Compound	Symmetry	System	Method	Theoretical band gap E_g [eV]
strontium platinum antimonide SrPtSb	P-6m2, No. 187	(11-20)-oriented surface, film 6.8 angstroms in thickness	HSE06	0.00
BaAuSn	-	(100) film, about 10 Å thick (on the ordered crystal's own axes)	HSE06	0.00
Pb5STe4	C2/m, No. 12	(010)-oriented surface, film 9.0 angstroms in thickness	BEEF-vdW	0.88
Sr4PbS5	I4/m	(110) surface, 13.3 Å film	BLYP	2.50
Ni7Al3	C2/m	-	PBEsol	0.00
Sc6SeTe	Amm2, No. 38	-	HSE06	0.00
orthorhombic perovskite strontium zirconium oxide	Pnma, No. 62	-	HSE06	5.31
zirconium fluoride	P2_1/c, No. 14	(001)-oriented surface, film 15.3 angstroms in thickness	sX-LDA	7.18
ZrTi3Nb3 intermetallic	P2_1/m, No. 11	-	HSE06	0.00
NbCoAl intermetallic	Pnma, No. 62	(010)-oriented surface, film 3.9 angstroms in thickness	HSE06	0.00
Mg6InGa5	C2/m	-	r²SCAN+D3(BJ)	0.00
titanium molybdenum selenide TiMoSe4	Cm, No. 8	freestanding sheet, 2-layer slab	LDA	0.00
MoIr2	Pnma	(100) surface, 9.5 Å film	HSE06	0.00
AsAu2Ca2Sb	P3m1, No. 156	(11-20)-oriented surface, film 6.8 angstroms in thickness	r2SCAN	1.33
molybdenum cobalt boride Mo2CoB2	Immm, No. 71	(100)-oriented surface, film 9.4 angstroms in thickness	r²SCAN+rVV10	0.00
vanadium nickel silicide VNi2Si3	P-4m2, No. 115	-	r2SCAN	0.00